We ran r²SCAN on the (1 0 0) Tc$_4$MoSi$_3$ surface in Cmcm and found that its surface energy is 2.39 J/m2. When Zn5BeSe4Br4 in P222 is calculated with HSE, the volume is 27.7 Å³/atom. When NaCaPbInSe4 in Imma is calculated with HSE, the calculated least direct gap is 0.99 eV. We ran r2SCAN+rVV10 on PtPdIr in P4/nmm and found that its width of the hyperbolic range of photon energy is 0.00 eV, its chroma C* is 3, its lightness L* is 90, its redness a* is 1, its yellowness b* is 3 and its least plasma energy over polarisations is 5.64 eV. We ran r²SCAN on the (0 1 0) TiGe$_3$O$_8$ surface in Cmmm and found that its ionization energy is 8.09 eV. When WDy$_2$O$_6$ in C2/c is calculated with r²SCAN (remark: 4f moments left out), the net moment is 0.00 μB/atom. We ran r2SCAN+U on WO$_3$ in P6$_3$/m and found that its shear modulus is 33 GPa and its Young's modulus is 81 GPa. We ran r²SCAN on Al$_4$Ga in R$\bar{3}$m and found that its net moment is 0.00 μB/atom. We ran r²SCAN on the (2 0 1) BeNi$_4$Si surface in C2/m (no spin) and found that its surface energy is 2.36 J/m2. When Zn$_3$Ca$_2$Ba$_2$As$_3$F$_5$ in P4/nmm is calculated with r²SCAN, the energy of formation is -2.51 eV/atom. When SbAs$_2$Se$_2$ in R$\bar{3}$m is calculated with vdW-DF-cx, the net moment is 0.00 μB/atom. When Al$_5$IrCo$_3$Fe$_4$Si$_3$ in R3m (spin-orbit: if heavy) is calculated with the bands' velocities (r2SCAN, with PBEsol's spin-orbit correction), the plasma energy in r2SCAN, with any correction for spin-orbit coupling is 3.57 eV. When GaCuTeS in Cc (temperature: 300) is calculated with r²SCAN, the lattice thermal conductivity in its best direction at 300 K by the Boltzmann equation in r2SCAN is 9.13 W/(m K), the mean lattice thermal conductivity with one isotope of each element at 300 K by the Boltzmann equation in r2SCAN is 8.30 W/(m K), the share of the heat-carrying phonons' scattering that is by four-phonon collisions at 300 K by the Boltzmann equation in r2SCAN is 11.4 %, the free path beyond which half of the heat is carried at 300 K by the Boltzmann equation in r2SCAN is 152.4 nm, the lattice thermal conductivity along a at 300 K by the Boltzmann equation in r2SCAN is 8.30 W/(m K) and the lattice thermal conductivity along b at 300 K by the Boltzmann equation in r2SCAN is 7.14 W/(m K). When Al$_7$Ga$_5$O$_{16}$ in R3m is calculated with r²SCAN, the net moment is 0.00 μB/atom. When the (1 3 0) SrSbO$_2$Br surface in Cmcm is calculated with r²SCAN, the surface energy is 0.39 J/m2. When ScSbO$_3$ in R$\bar{3}$ is calculated with optB86b-vdW, the calculated band gap is 2.95 eV. We ran r2SCAN+rVV10 on Sn3SeS2 in Pnma and found that its energy of formation is -0.50 eV/atom. When ZnAg$_2$SiTe$_4$ in I$\bar{4}$ (temperature: 300) is calculated with Boltzmann equation in PBEsol, the mean lattice thermal conductivity at 300 K by the Boltzmann equation in PBEsol is 1.69 W/(m K), the lattice thermal conductivity in its worst direction at 300 K by the Boltzmann equation in PBEsol is 1.62 W/(m K), the ratio of the best direction's lattice thermal conductivity to the worst's at 300 K by the Boltzmann equation in PBEsol is 1.07, the mean width of the phonons, as a share of their frequency, at 300 K by the Boltzmann equation in PBEsol is 3.35 % and the share of the lattice thermal conductivity that is tunnelling between modes at 300 K by the Boltzmann equation in PBEsol is 5.03 %. We ran r²SCAN on AlTbB$_4$ in Pbam (remark: 4f moments left out) and found that its net moment is 0.00 μB/atom. We ran r2SCAN with independent particles and r2SCANh's gap on ZnTiSb$_2$ in I$\bar{4}$2d (gap: own, wavelength: 589, thickness: 500) and found that its spread of the onset of absorption between polarisations is 0.00 eV, its absorption coefficient at 589 nm is 57.82 per μm, its limiting solar efficiency of a film 500 nm thick is 21.9 % and its electronic permittivity by independent particles is 15.77. When WBO$_3$ in P6$_3$22 is calculated with Boltzmann equation in r2SCAN+U, the share of the lattice thermal conductivity that is tunnelling between modes at 300 K by the Boltzmann equation in r2SCAN+U is 0.55 % and the mean width of the phonons, as a share of their frequency, at 300 K by the Boltzmann equation in r2SCAN+U is 0.77 %. When CuZn4O5 in I-4 is calculated with r2SCAN+U, the density is 5.78 g/cm³. When the (10-1) surface of Cu5HgSn2Te4Se4 in P2 is calculated with r²SCAN, the work function is 5.07 eV. We ran r2SCAN+U on NaAg3Bi2Ni4V6O24 in I212121 and found that its shear modulus is 45 GPa and its Young's modulus is 120 GPa.